DFT results

crystal & space group & system & theory & remark & surface energy [J/m²] \\
\hline
Zr$_8$C$_3$N$_4$ (010) & No. 12 & - & r2SCAN & - & 1.67 \\
Ti2Bi & I4/mmm & (001) surface & PBEsol & - & 0.62 \\
RuBe$_4$ (110) & No. 63 & - & r2SCAN & - & 2.37 \\
ZrRhBi (100) & No. 216 & - & r2SCAN & may be polar & 1.73 \\
ErIrGe (201) & No. 62 & - & r2SCAN & perhaps lowered by a distortion & 1.40 \\
Zr10Al3Sb3 & P-62m & (10-12) surface & r2SCAN & - & 1.62 \\
Hf$_4$GaN$_2$ (131) & No. 63 & - & r2SCAN & - & 1.97 \\
Cd2GeS4 & I-4 & (123) surface & r2SCAN & - & 0.56 \\